DFT results

* YAlGa (P-6m2, #187): DFT-r2SCAN density of states within about 0.2 eV of the Fermi level 0.448 states/eV per atom, mean Fermi velocity 6.137 10⁵ m/s, Drude plasma energy (mean over directions) 4.787 eV, Drude plasma energy (in the basal plane) 4.577 eV, Drude plasma energy (along c) 5.182 eV, resistivity times mean free path, ρλ (mean over directions) 14.17 10⁻¹⁶ Ω m²
* Al2C (P-3m1): BEEF-vdW density of states within about 0.2 eV of the Fermi level 0.151 states/eV per atom, mean Fermi velocity 7.262 10⁵ m/s
* Pd4SnBi (F-43m, #216), keeping the Ag4SnBi lattice: DFT-HSE06 density of states within about 0.2 eV of the Fermi level 0.930 states/eV per atom
* Rh2In2Sn (P-3m1, #164): DFT-r2SCAN density of states within about 0.2 eV of the Fermi level 0.410 states/eV per atom, Drude plasma energy (mean over directions) 5.371 eV, Drude plasma energy (in the basal plane) 5.775 eV, Drude plasma energy (along c) 4.453 eV, resistivity times mean free path, ρλ (mean over directions) 12.53 10⁻¹⁶ Ω m², resistivity times mean free path, ρλ (in the basal plane) 10.91 10⁻¹⁶ Ω m²
* La2GaSi3 (Pmm2, #25), keeping the Sr2GaSi3 lattice: mBEEF density of states within about 0.2 eV of the Fermi level 0.554 states/eV per atom
* TaNi6In (P4/mmm, #123): DFT-PBEsol density of states within about 0.2 eV of the Fermi level 0.185 states/eV per atom, shear modulus (Hill average) 103.0 GPa, Young's modulus (Hill average) 265.1 GPa, elastic constant C11 310.8 GPa, elastic constant C12 158.4 GPa, elastic constant C13 158.0 GPa
* γ-TiCu (P4/nmm), -3% biaxial strain in the (110) plane: DFT-HSE06 density of states within about 0.2 eV of the Fermi level 0.424 states/eV per atom, mean Fermi velocity 5.059 10⁵ m/s, energy relative to the unstrained cell 26.97 meV/atom, mean in-plane stress, positive in tension -10.80 GPa
* Sr2BiH2 (I4/mmm, #139), keeping the Sr2BiF2 lattice: DFT-r2SCAN density of states within about 0.2 eV of the Fermi level 0.151 states/eV per atom
* CaYSeS (R3m, #160): DFT (LDA) density of states within about 0.2 eV of the Fermi level 0.334 states/eV per atom, mean Fermi velocity 6.518 10⁵ m/s
* Ca3Zn2Ga (P4/mmm, #123), (100) in-plane biaxial strain of +1%, no out-of-plane cell relaxation: DFT-r2SCAN density of states within about 0.2 eV of the Fermi level 0.496 states/eV per atom, energy relative to the unstrained cell 1.284 meV/atom, mean in-plane stress, positive in tension 0.873 GPa
* HfTiN2 (I41/amd, #141), keeping the HfZrN2 lattice: DFT-HSE06 density of states within about 0.2 eV of the Fermi level 0.339 states/eV per atom
* WZrTi2N4 (Pmm2, #25): DFT (LDA) density of states within about 0.2 eV of the Fermi level 0.475 states/eV per atom
* AlSc2Zr (P4/mmm, #123): HSE12s+SOC density of states within about 0.2 eV of the Fermi level 0.689 states/eV per atom, mean Fermi velocity 3.628 10⁵ m/s
* BaSrPd2As2 (P-3m1, #164): DFT-HSE06 density of states within about 0.2 eV of the Fermi level 0.465 states/eV per atom
* HfMo2CN2 (I4mm, #107), keeping the HfNb2CN2 lattice: DFT-HSE06 density of states within about 0.2 eV of the Fermi level 0.328 states/eV per atom
* Ca2GaAl (Cmcm, #63): MS-B86bl density of states within about 0.2 eV of the Fermi level 0.644 states/eV per atom
* WIr (Cmmm, #65), keeping the VIr lattice: WC density of states within about 0.2 eV of the Fermi level 0.740 states/eV per atom, mean Fermi velocity 4.007 10⁵ m/s
* LaTiZnGe2 (I-4m2, #119): DFT-r2SCAN density of states within about 0.2 eV of the Fermi level 0.400 states/eV per atom, spin polarisation near the Fermi level 40.33 %, largest spin moment on one atom 0.454 μB, Drude plasma energy (mean over directions) 2.249 eV, Drude plasma energy (in the basal plane) 2.241 eV, Drude plasma energy (along c) 2.266 eV
* HfTaSi (P4/nmm, #129): DFT-HSE06 density of states within about 0.2 eV of the Fermi level 0.306 states/eV per atom
* Co4Ga3Ge (P4/mmm): DFT-r2SCAN density of states within about 0.2 eV of the Fermi level 0.389 states/eV per atom, spin polarisation near the Fermi level 27.34 %, largest spin moment on one atom 0.776 μB
* MgRh5 (P-62m, #189), (0001) in-plane biaxial strain of +2%, no out-of-plane cell relaxation: DFT-HSE06 density of states within about 0.2 eV of the Fermi level 0.669 states/eV per atom, energy relative to the unstrained cell 16.59 meV/atom, mean in-plane stress, positive in tension 8.991 GPa
* Mg2YAs2 (P-3m1, #164): SOGGA density of states within about 0.2 eV of the Fermi level 0.331 states/eV per atom
* Zr2Se3Te (P3m1, #156): r²SCAN+rVV10 density of states within about 0.2 eV of the Fermi level 0.159 states/eV per atom
* V2CuSi (P4/mmm, #123), keeping the V2CuAl lattice: revTPSS density of states within about 0.2 eV of the Fermi level 0.550 states/eV per atom
* CaScCu2Al2 (P-3m1, #164): vdW-DF3-opt2 density of states within about 0.2 eV of the Fermi level 0.492 states/eV per atom
* ScBiS2 (C2/c, #15), -2.4% uniaxial strain parallel to [010]: DFT (LDA) density of states within about 0.2 eV of the Fermi level 0.134 states/eV per atom, uniaxial stress, positive in tension -2.025 GPa
* YHf2Rh3 (P4/mmm, #123): WC density of states within about 0.2 eV of the Fermi level 0.812 states/eV per atom
* MgLa2Y (P4mm, #99), -0.8% isotropic strain within the (001) plane: SOGGA density of states within about 0.2 eV of the Fermi level 1.226 states/eV per atom, mean Fermi velocity 2.879 10⁵ m/s, energy relative to the unstrained cell 0.278 meV/atom, mean in-plane stress, positive in tension -0.217 GPa
* Mn3GaN (Pm-3m, #221): r²SCAN+rVV10 density of states within about 0.2 eV of the Fermi level 0.668 states/eV per atom, spin polarisation near the Fermi level -26.90 %, largest spin moment on one atom 3.122 μB [experiment: ordered moment = 2.34 μB (cubic, for Mn, 4.2 K)]
* Zr3NiAuCuAl3 (P-6, #174): AM05 density of states within about 0.2 eV of the Fermi level 0.488 states/eV per atom
* Zr3HfCN3 (P4mm, #99): r²SCAN+SOC density of states within about 0.2 eV of the Fermi level 0.303 states/eV per atom
* Ag2HfZn3 (P4/mmm): MS1 density of states within about 0.2 eV of the Fermi level 0.387 states/eV per atom